DFT results

* monoclinic HfO2 in P21/c, C on O's site, on the O site with 4 Hf neighbours at a mean 2.20 Å, net spin 0 μB at charge 0 and 1 μB at charge -1: HISS (remark: one charge is never the lowest (negative U); a lower electronic state was found; the host also self-traps holes; such values missed their lab check) classical (Franck-Condon) emission energy for radiative hole capture at charge -1 1.34 eV
* beta-Si3N4 in P63/m, S on N's site, on the N site with 3 Si neighbours at a mean 1.74 Å, net spin 1 μB at charge -2 and 0 μB at charge -3, in a metastable form at charge -3: HISS (remark: it has rearranged away from the named sites; one charge is never the lowest (negative U); such values missed their lab check) E_em for electron capture at q = -2 (vertical, if radiative) 0.32 eV, vertical photoionisation energy for electron release from charge state -3 2.59 eV, classical (Franck-Condon) emission energy for radiative hole capture at charge -3 4.04 eV, E_abs for hole photoemission to the valence band from q = -2 (vertical) 6.31 eV